Simulation summary

Q: What does transition-state theory on r²SCAN+rVV10 give for one NH3 molecule in amorphous Si4O5N2 (at one cell's bottleneck, centred 2.31 Å from the nearest atom of the undisturbed glass, closest contact H to O 1.96 Å) (remark: not checked against measurements; a learned potential made the glass; one of the path's saddles is unconfirmed, so the barrier may be too low; uncertain by an order of magnitude or more; a real film may be far more permeable)?
A: The log10 of the permeability in mol/(m s Pa) (that cell's, dilute gas, 200 °C) is -19.2, the log10 of the permeability in mol/(m s Pa) (that cell's, dilute gas, 400 °C) is -18.0 and the log10 of the permeability in mol/(m s Pa) (that cell's, dilute gas, 900 °C) is -16.6.

Task: estimate the transition-state theory on r²SCAN+rVV10 result for one Kr atom in a-SiOC (9 at.% C, H-free, Si42C10O64 supercell) (at one cell's bottleneck, in a ring of 6 Si, 1 C and 5 O atoms, centred 1.8 Å from the nearest atom of the undisturbed glass, closest contact Kr to O 2.51 Å) (remark: not checked against measurements; the glass is a bond-switching model; uncertain by an order of magnitude or more; a real film may be far more permeable).
Answer: log10 of the permeability in mol/(m s Pa) (that cell's, dilute gas, 200 °C) -58.9, log10 of the permeability in mol/(m s Pa) (that cell's, dilute gas, 400 °C) -45.8 and log10 of the permeability in mol/(m s Pa) (that cell's, dilute gas, 900 °C) -32.5

Q: What does transition-state theory on r²SCAN+rVV10 give for one NO molecule in organosilicate glass (SiCOH) with 25% of its bridges as Si-CH2-Si (Si32C16O48H32 model) (remark: not checked against measurements; the glass is a bond-switching model; the search can miss sites where the gas takes an electron or reacts; uncertain by an order of magnitude or more; a real film may be far more permeable)?
A: The log10 of the permeability in mol/(m s Pa) (dilute gas, 25 °C, median over 5 cells) is -21.2, the log10 of the permeability in mol/(m s Pa) (dilute gas, 200 °C, median over 5 cells) is -18.9 and the log10 of the permeability in mol/(m s Pa) (dilute gas, 400 °C, median over 5 cells) is -17.7.

Task: estimate the transition-state theory on r²SCAN+rVV10 result for one HF molecule in organosilicate glass (SiCOH) with CH3/Si = 2/3 (Si27C18O45H54 model) (remark: not checked against measurements; the glass is a bond-switching model; uncertain by an order of magnitude or more; a real film may be far more permeable; in some cells what the saddle joins is unconfirmed, or a lower path may be missing, or the top is approximate, as no saddle converged, or the gas only turns or shifts at the saddle, or one of the path's saddles is unconfirmed, so the barrier may be too low).
Answer: log10 of the permeability in mol/(m s Pa) (dilute gas, 200 °C, median over 5 cells) -11.3 and log10 of the permeability in mol/(m s Pa) (dilute gas, 400 °C, median over 5 cells) -11.8

Q: What does transition-state theory on r²SCAN+rVV10 give for one Cl2 molecule in amorphous SiO2 (low density) (at one cell's bottleneck, in a ring of 9 Si and 9 O atoms, centred 2.3 Å from the nearest atom of the undisturbed glass, closest contact Cl to O 2.68 Å) (remark: not checked against measurements; the glass is a bond-switching model; may hold only below about 10^3 Pa; uncertain by an order of magnitude or more; a real film may be far more permeable)?
A: The log10 of the permeability in mol/(m s Pa) (that cell's, dilute gas, 25 °C) is -30.3.

Q: What does transition-state theory on rev-vdW-DF2 on r²SCAN+rVV10 geometries give for one Ar atom in HfO2 in non-crystalline form (remark: not checked against measurements; a learned potential made the glass; uncertain by an order of magnitude or more; a real film may be far more permeable; in some cells a lower path may be missing)?
A: The log10 of the permeability in mol/(m s Pa) (dilute gas, 25 °C, median over 5 cells) is -104.1, the log10 of the permeability in mol/(m s Pa) (dilute gas, 200 °C, median over 5 cells) is -71.0 and the log10 of the permeability in mol/(m s Pa) (dilute gas, 400 °C, median over 5 cells) is -54.2.

Task: estimate the transition-state theory on r²SCAN on r²SCAN+rVV10 geometries result for one CO2 molecule in H-containing amorphous SiBCN (8 at.% H, simulated as Si28B24N54C8H10) (remark: not checked against measurements; the glass is a bond-switching model; may hold only below about 10^3 Pa; for the intact gas, which may also react with the glass; may be too low, as a cell with no path isn't counted; uncertain by an order of magnitude or more; a real film may be far more permeable; in some cells the gas reacts beyond the saddle).
Answer: log10 of the permeability in mol/(m s Pa) (dilute gas, 25 °C, median over 3 cells) -35.1

Task: estimate the transition-state theory on rev-vdW-DF2 on r²SCAN+rVV10 geometries result for one Kr atom in FSG dielectric (SiOF) with [F] = 7 at.% (Si36F8O68) (remark: not checked against measurements; the glass is a bond-switching model; may hold only below about 10^5 Pa; uncertain by an order of magnitude or more; a real film may be far more permeable).
Answer: log10 of the permeability in mol/(m s Pa) (dilute gas, 25 °C, median over 5 cells) -31.6